Simulation summary

According to DFT (PBEsol), AlIn$_4$As$_3$Sb$_2$ (space group No. 160) has a frequency of the lowest Γ-point optical mode (negative values denote imaginary frequencies) of 26.70 cm-1.

According to DFT (r2SCAN), RuAuCaSi$_2$ (space group No. 119) has a frequency of the lowest Γ-point optical mode (negative values denote imaginary frequencies) of 111.3 cm-1.

According to DFT (PBEsol), KSe (space group P63/mmc) (on the lattice of KTe) has a frequency of the lowest Γ-point optical mode (negative values denote imaginary frequencies) of 22.30 cm-1.

At the rVV10 level, NbHfSe$_3$Te (space group No. 156) shows a frequency of the lowest Γ-point optical mode (negative values denote imaginary frequencies) of 24.21 cm-1.

At the DFT (PBEsol) level, VAlO$_4$ (space group No. 216) ((001) plane strained biaxially by +2%, remaining dimensions unchanged) shows a frequency of the lowest Γ-point optical mode (negative values denote imaginary frequencies) of 105.1 cm-1.

According to PET-MAD-S 1.6+D3(BJ) (machine-learned potential), C2HgN2S2 (space group P21/c) (on the lattice of C2HgN2Se2) has a frequency of the lowest Γ-point optical mode (negative values denote imaginary frequencies) of 18.54 cm-1.

At the PET-OMat-S (machine-learned potential) level, PtRu$_2$Y$_3$ (space group No. 123) shows a frequency of the lowest Γ-point optical mode (negative values denote imaginary frequencies) of 61.79 cm-1.

At the DFT (r2SCAN) level, Sn$_7$Ge$_3$PbSi (space group No. 156) (at a pressure of 1.5 GPa) shows a frequency of the lowest Γ-point optical mode (negative values denote imaginary frequencies) of 25.15 cm-1.

At the DFT (r2SCAN) level, AlTaNb (space group No. 74) (lattice fixed to that of NbWAl) shows a frequency of the lowest Γ-point optical mode (negative values denote imaginary frequencies) of 47.62 cm-1.

At the PET-OMat-S (machine-learned potential) level, Ag$_2$Pd$_5$Ni (space group No. 10) (lattice fixed to that of Pd$_5$PtAg$_2$) shows a frequency of the lowest Γ-point optical mode (negative values denote imaginary frequencies) of 51.93 cm-1.

According to PET-OMat-S (machine-learned potential), In$_6$P$_3$NSb$_2$ (space group No. 156) has a frequency of the lowest Γ-point optical mode (negative values denote imaginary frequencies) of 24.10 cm-1.

According to DFT (r2SCAN), TiSiC$_2$ (space group No. 186) (at a pressure of 10 GPa) has a frequency of the lowest Γ-point optical mode (negative values denote imaginary frequencies) of 103.7 cm-1, a Tr(κ$_L$)/3 at room temperature of 86.37 W/(m·K), a basal-plane (⊥ c) lattice thermal conductivity at room temperature of 103.2 W/(m·K), a lattice thermal conductivity in the c direction at room temperature of 52.60 W/(m·K) and a directionally averaged lattice thermal conductivity at room temperature without isotope scattering of 92.44 W/(m·K).